{"compound": "Ti4CdInC2", "space_group": "P-6m2", "method": "PBEsol", "density [g/cm³]": 6.29, "states at Fermi level [per eV per atom]": 0.46}
{"compound": "Br4HgLa2S2", "space_group": "C2/m, no. 12", "method": "r2SCAN", "density [g/cm³]": 5.26, "energy above competing phases [meV/atom]": 6, "cohesive energy [eV/atom]": 4.06}
{"compound": "CaMgZr2N4", "space_group": "I-4m2", "method": "r2SCAN", "density [g/cm³]": 5.09, "energy above competing phases [meV/atom]": 80, "cohesive energy [eV/atom]": 5.90}
{"compound": "Cu2YbZr3", "space_group": "P4/mmm, no. 123", "method": "PBE", "density [g/cm³]": 7.76, "energy above competing phases [meV/atom]": 35, "cohesive energy [eV/atom]": 4.67, "states at Fermi level [per eV per atom]": 0.88}
{"compound": "CsF5Ti", "space_group": "P4/m, no. 83", "method": "r2SCAN", "density [g/cm³]": 3.39, "energy above competing phases [meV/atom]": 42, "cohesive energy [eV/atom]": 4.97}
{"compound": "H2Mg2Pd", "space_group": "I4/mmm, no. 139", "method": "r2SCAN", "density [g/cm³]": 4.43, "cohesive energy [eV/atom]": 2.71, "states at Fermi level [per eV per atom]": 0.145}
{"compound": "NaS5ScZn3", "space_group": "P-3m1, no. 164", "method": "r2SCAN", "density [g/cm³]": 3.55, "energy above competing phases [meV/atom]": 17, "cohesive energy [eV/atom]": 3.81}
{"compound": "GeIBr", "space_group": "Pnma", "method": "r2SCAN+rVV10", "density [g/cm³]": 4.77, "cohesive energy [eV/atom]": 2.74}
{"compound": "Cl6CuTa", "space_group": "R-3, no. 148", "method": "r2SCAN", "density [g/cm³]": 4.17, "energy above competing phases [meV/atom]": 36}
{"compound": "F3Sb", "space_group": "P2_1/m, no. 11", "measured": "F3Sb (Ama2): cohesive energy 3.66 eV per atom (heats of formation); F3Sb (orthorhombic, Ama2): density 4.379 g/cm³ (294 K)", "method": "r2SCAN+rVV10", "density [g/cm³]": 4.87, "energy above competing phases [meV/atom]": 7, "cohesive energy [eV/atom]": 3.87}
{"compound": "SSe2Zr2", "space_group": "C2/m, no. 12", "method": "r2SCAN", "density [g/cm³]": 5.56, "energy above competing phases [meV/atom]": 20, "cohesive energy [eV/atom]": 5.55, "states at Fermi level [per eV per atom]": 0.50}
{"compound": "AuBiO2", "space_group": "C2/m, no. 12", "method": "r2SCAN", "density [g/cm³]": 10.02, "cohesive energy [eV/atom]": 3.62}